Simulation summary

the aqueous conversion of [Cu(C3H4N2)(OH)] (linear, singlet, ligand bound by 1 ring N, protonated at ring N) to [Cu(C3H3N2)(H2O)2] (T-shaped, singlet, ligand bound by 1 ring N), balanced by liquid water; ligand, in any protonation state: imidazole by LC-ωPBE-D3(BJ)/SMD//B3LYP-D4 with no outer waters (remark: not checked against measurements) → ΔG⦵ at 25 °C 43.5 kJ mol⁻¹
the aqueous conversion of [Pd(C6H4N3)(H2O)3]⁺ (square planar, singlet, ligand bound by 1 ring N) to [Pd(C6H5N3)(OH)(H2O)2]⁺ (square planar, singlet, ligand bound by 1 ring N, protonated at ring N), balanced by liquid water; ligand, in any protonation state: benzotriazole by LC-ωPBE-D3(BJ)/SMD//B3LYP-D4 with no outer waters (remark: not checked against measurements) → ΔG⦵ at 25 °C -8.3 kJ mol⁻¹
aqueous conversion of [As(C6H4O2)(OH)] (trigonal pyramidal, singlet, ligand bound by 2 phenolic O) to [As(C6H5O2)(OH)2] (trigonal pyramidal, singlet, ligand bound by 1 phenolic O, protonated at phenolic O), balanced by liquid water; ligand, in any protonation state: catecholate by PBE0-D3(BJ)/SMD//B3LYP-D4 with no outer waters (remark: not checked against measurements) → ΔG⦵ at 25 °C 20.7 kJ mol⁻¹
aqueous conversion of [TiO(C2H3O2)2(H2O)2] (distorted pentagonal bipyramidal, singlet, ligand bound by 4 carboxyl O) to [Ti(C2H3O2)2(OH)2] (octahedral, singlet, ligand bound by 4 carboxyl O), balanced by liquid water; ligand, in any protonation state: acetate by r²SCAN-D4/SMD//B3LYP-D4 with no outer waters (remark: not checked against measurements) → ΔG⦵ at 25 °C 0.5 kJ mol⁻¹
aqueous conversion of [VOCl(OH)(H2O)2] (distorted trigonal bipyramidal, doublet) to [VOCl(OH)(H2O)3] (octahedral, doublet), balanced with H2O(l) by PBE0-D3(BJ)/SMD//B3LYP-D4 with no outer waters (remark: not checked against measurements) → ΔG⦵ at 25 °C 17.4 kJ mol⁻¹
aqueous conversion of [Te(C6H5O7)(OH)4]⁻ (octahedral, singlet, ligand bound by 1 alcohol O and 1 carboxyl O, protonated at carboxyl O) to [TeO(C6H5O7)(OH)2]⁻ (octahedral, singlet, ligand bound by 1 alcohol O and 2 carboxyl O, protonated at carboxyl O), balanced by liquid water; ligand, in any protonation state: citrate by r²SCAN-D4/SMD//B3LYP-D4 with no outer waters (remark: not checked against measurements) → ΔG⦵ at 25 °C -3.8 kJ mol⁻¹
the aqueous conversion of [GeCl(OH)3] (tetrahedral, singlet) to [GeCl(OH)3(H2O)] (trigonal bipyramidal, singlet), balanced by liquid water by ωB97M-V/SMD//B3LYP-D4 with no outer waters (remark: not checked against measurements) → ΔG⦵ at 25 °C 14.0 kJ mol⁻¹
the aqueous conversion of [Ti(C2H5NO2)(OH)3(H2O)2]⁺ (distorted octahedral, singlet, ligand bound by 1 carboxyl O, protonated at amine N) to [Ti(C2H4NO2)(OH)2(H2O)2]⁺ (octahedral, singlet, ligand bound by 1 amine N and 1 carboxyl O), balanced by liquid water; ligand, in any protonation state: glycinate by PBE0-D3(BJ)/SMD//B3LYP-D4 with no outer waters (remark: not checked against measurements) → ΔG⦵ at 25 °C 4.6 kJ mol⁻¹